First-principles data

crystal  system  functional  remark  relaxation volume (charge +1, Fermi level at the valence band top) [Å³]  relaxation volume (charge +1, Fermi level at the conduction band bottom) [Å³]
theta-Al₂O₃  F–N complex (F_O–N_O), ground-state structure at each charge state q  DFT-HSE06  not checked against measurements  4.2  11.4